{"formula": "PbSnCd2PAs3", "sg": "P1", "case": "+3% (001) biaxial strain", "xc": "PBEsol", "calculated electronic band gap [eV]": 0.00}
{"formula": "Ti2V2C3", "sg": "R3m", "case": "+1% biaxial strain in the (0001) plane", "xc": "rev-vdW-DF2", "DOS within ~0.2 eV of E_F [states/eV per atom]": 0.524}
{"formula": "Zn2Pd", "sg": "C2/m", "xc": "r2SCAN", "cell volume per atom [Å³ per atom]": 14.0}
{"formula": "Ga5MgPt4", "sg": "Cm", "xc": "r2SCAN", "minimum distance from Pt to its nearest neighbors [Å]": 2.502, "longest Pt–X distance (X = first-shell neighbor) [Å]": 3.080}
{"formula": "Ba2Ge2AsP3", "sg": "C2", "case": "+0.8% uniaxial strain along [001]", "xc": "M11", "calculated E_g^dir [eV]": 5.126}
{"formula": "ZnCoRhTa", "sg": "F-43m", "xc": "PBEsol+SOC", "DOS within ~0.2 eV of E_F [states/eV per atom]": 0.754, "highest spin moment of any atom [μB]": 0.478, "maximum absolute m_orb over all atomic sites [μB]": 0.017}
{"formula": "ZrTa2S2Se4", "sg": "P3m1", "xc": "OFR2", "DOS within ~0.2 eV of E_F [states/eV per atom]": 0.630}
{"formula": "Sn2Mn2Sm", "sg": "I4/mmm", "case": "in the unit cell of SmMn2Ge2", "xc": "HISS", "calculated electronic band gap [eV]": 0.00}